Simulation summary

r2SCAN gives Al_Ge in Ge1 O6 Sr2 Zr1 (Fm-3m) (1 in every 4 substituted) a cell length a of 7.928 Å, an average distance from the impurity site to the 6 nearest atoms of 1.908 Å and an atomic volume change ΔΩ/Ω_0 of 0.124 %. r2SCAN predicts that YScCS (R3m) has a cell length a of 3.591 Å and a c of 18.40 Å. r2SCAN predicts that Mo7 Nb4 Pb1 Ti4 (Immm) (near configuration) has a cell length a of 8.971 Å, a b of 9.232 Å, a c of 12.93 Å and a minimum distance between the two lead atoms of 3.430 Å. r2SCAN gives Ti3Si2 (P4/mbm) a cell length a of 6.672 Å and a c of 3.398 Å. r2SCAN gives Ti4Co7Ge3Si3 (R3m) a cell length a of 10.62 Å and a c of 6.516 Å. r2SCAN predicts that Mg_Zn (site 1 of 2) in Cd4 S1 Te5 Zn2 (P1) (1 in every 6 substituted) has a cell length a of 4.459 Å, a b of 8.929 Å, a c of 9.992 Å, an average distance from the impurity site to the 4 nearest atoms of 2.794 Å and an atomic volume change ΔΩ/Ω_0 of 0.954 %. r2SCAN gives F_O in O6 Ru2 Sr1 (P-31m) (1 in every 18 substituted) a cell length a of 5.216 Å, a c of 5.321 Å, an average distance from the impurity site to the 2 nearest atoms of 2.129 Å and an atomic volume change ΔΩ/Ω_0 of 2.093 %. r2SCAN predicts that Te substituting for S (6-fold site) in Ca3Sc3ZnS8 (R-3m) (1 in 16) has a cell length a of 7.599 Å, a c of 19.40 Å, an average distance from the impurity site to the 6 nearest atoms of 2.854 Å and an atomic volume change ΔΩ/Ω_0 of 3.034 %. r2SCAN gives Ba_Ca in Ca2 Sb3 Sr3 (P6_3/mcm) (1 in every 8 substituted) a cell length a of 9.468 Å, a c of 7.232 Å, an average distance from the impurity site to the 14 nearest atoms of 3.776 Å and an atomic volume change ΔΩ/Ω_0 of 2.150 %. r2SCAN+D3(BJ) gives P_Se (site 3 of 4) in ordered SnS1.2Se0.8 (Cm) (1 in every 8 substituted) a cell length a of 13.35 Å, a b of 3.715 Å, a c of 14.47 Å, an average distance from the impurity site to the 3 nearest atoms of 2.609 Å and an atomic volume change ΔΩ/Ω_0 of -2.067 %. r2SCAN predicts that Zn_Al in ordered ZrIn0.5Al0.5 (P4/mmm) (1 in every 8 substituted) has a cell length a of 3.073 Å, a c of 8.692 Å, an average distance from the impurity site to the 12 nearest atoms of 2.995 Å and an atomic volume change ΔΩ/Ω_0 of -0.247 %. r2SCAN gives Cl substituting for Te (site 2 of 3) in HgZn5Se3Te3 (Cm) (1 in 9) a cell length a of 15.65 Å, a b of 4.206 Å, a c of 10.09 Å, an average distance from the impurity site to the 4 nearest atoms of 2.743 Å and an atomic volume change ΔΩ/Ω_0 of 0.371 %. r2SCAN predicts that As1 K1 Na2 S4 (I-42m) has a cell length a of 7.136 Å and a c of 8.164 Å. r2SCAN predicts that Ti substituting for Nb in TaNbWCo9 (C2) (1 in 4) has a cell length a of 5.062 Å, a b of 15.20 Å, a c of 3.581 Å, an average distance from the impurity site to the 12 nearest atoms of 2.529 Å and an atomic volume change ΔΩ/Ω_0 of -0.418 %. r2SCAN gives Ge5 Si1 (P31m) a cell length a of 6.869 Å and a c of 6.543 Å. PBEsol predicts that O_N (site 5 of 8) in Hf3 N8 V3 Zr2 (R3m) (with 12.5% oxygen) has a cell length a of 3.133 Å, a c of 59.69 Å, an average distance from the impurity site to the 6 nearest atoms of 2.318 Å and an atomic volume change ΔΩ/Ω_0 of 1.300 %.